Calculated properties

When a (100) surface slab of BaMgAu2Zn (approximately 9 Å thick) is calculated with HISS, the calculated bandgap energy is 0.00 eV.
When Ir substituting for Pt in PtAgF4 (Fmmm) (1 in 4) is calculated with DFT (PBEsol), the lattice parameter along the a axis is 7.993 Å, the unit-cell parameter b is 8.126 Å, the length of lattice vector c is 10.53 Å, the average distance from the dopant site to its 4 nearest neighbors is 1.901 Å and the per-atom volume change ΔV/V0 is 1.395 %.